DFT results

Task: estimate the r²SCAN shifted to the HSE06 gap result for SnK4O3 (space group Pbca).
Answer: n (E ∥ a, λ = 589 nm) 1.98, refractive index at 589 nm for light polarized along b 1.95 and refractive index n_c at 589 nm 1.90

Q: What does r²SCAN shifted to the HSE06 gap give for ZnAuF6 (space group R-3)?
A: The ordinary index n_o at 589 nm (E ⊥ c) is 2.10 and the refractive index n_c at 589 nm is 2.25.

Q: What does r²SCAN shifted to the HSE06 gap give for EuSbO2Br (space group Cmcm)?
A: The n (E ∥ a, λ = 589 nm) is 2.28, the refractive index at 589 nm for light polarized along b is 2.20 and the refractive index n_c at 589 nm is 2.24.

Task: estimate the r²SCAN+rVV10 shifted to the HSE06 gap result for NpCaNa2Te4 (space group P2/m).
Answer: RI at 589 nm (48° from the c axis) 2.70, RI at 589 nm (vibration direction 29° from a) 2.89 and refractive index at 589 nm for light polarized along b 2.90

Q: What does r²SCAN+rVV10 shifted to the HSE06 gap give for Na3K2SiP3 (space group Pnma)?
A: The n (E ∥ a, λ = 589 nm) is 3.02, the refractive index at 589 nm for light polarized along b is 2.23 and the refractive index n_c at 589 nm is 2.90.

Task: estimate the r²SCAN+rVV10 shifted to the HSE06 gap result for C6H4O4N2·2H2O (space group P-1).
Answer: RI at 589 nm (vibration direction 29° from a) 1.47, refractive index at 589 nm in a direction 36° from the b axis 1.84 and RI at 589 nm (38° from the c axis) 1.97

Task: estimate the r²SCAN shifted to the HSE06 gap result for Mo2RuSe4 (space group P-1).
Answer: RI at 589 nm (11° from the c axis) 3.81, refractive index at 589 nm in a direction 14° from the b axis 4.19 and refractive index at 589 nm nearly normal to the bc plane 4.67

Q: What does r²SCAN+rVV10 shifted to the HSE06 gap give for CsAs (space group P-62m)?
A: The ordinary index n_o at 589 nm (E ⊥ c) is 2.69 and the refractive index n_c at 589 nm is 2.53.

Q: What does r²SCAN shifted to the HSE06 gap give for Ga5PtLa3O14 (space group P321)?
A: The ordinary index n_o at 589 nm (E ⊥ c) is 1.97 and the refractive index n_c at 589 nm is 2.02.

Q: What does r²SCAN+U shifted to the HSE06 gap give for NiAg4TeO6 (space group P-1)?
A: The RI at 589 nm (32° from the c axis) is 2.37, the refractive index at 589 nm in a direction 42° from the b axis is 2.40 and the RI at 589 nm (vibration direction 24° from a) is 2.42.

Task: estimate the r²SCAN+U shifted to the HSE06 gap result for Li3NiB2O6 (space group P-1).
Answer: refractive index at 589 nm in a direction 37° from the b axis 1.72, RI at 589 nm (vibration direction 55° from a) 1.95 and RI at 589 nm (vibration direction 37° from a) 2.13

Q: What does r²SCAN shifted to the HSE06 gap + spin-orbit coupling give for Rb4MgCdPb2 (space group C2/m)?
A: The refractive index at 589 nm nearly normal to the bc plane is 2.96, the RI at 589 nm (8° from the c axis) is 3.15 and the refractive index at 589 nm for light polarized along b is 1.96.

Q: What does r²SCAN shifted to the HSE06 gap + spin-orbit coupling give for lead bromochloride (space group R-3m)?
A: The ordinary index n_o at 589 nm (E ⊥ c) is 2.33 and the refractive index n_c at 589 nm is 2.19.

Task: estimate the r²SCAN+U shifted to the HSE06 gap result for Li4NiFeO6 (space group C2).
Answer: n(589 nm, E ⊥ ab) 2.46, refractive index at 589 nm for light polarized along b 2.72 and n (E ∥ a, λ = 589 nm) 2.75

Task: estimate the r²SCAN+rVV10 shifted to the HSE06 gap result for VNp2K2S6 (space group C2/m).
Answer: n(589 nm, E ⊥ ab) 2.18, n (E ∥ a, λ = 589 nm) 3.20 and refractive index at 589 nm for light polarized along b 3.27

Task: estimate the r²SCAN+rVV10 shifted to the HSE06 gap result for C10H11ClO4S (space group P21).
Answer: refractive index at 589 nm for light polarized nearly perpendicular to the ab plane 1.72, refractive index at 589 nm for light polarized along b 1.73 and RI at 589 nm (vibration direction 6° from a) 1.78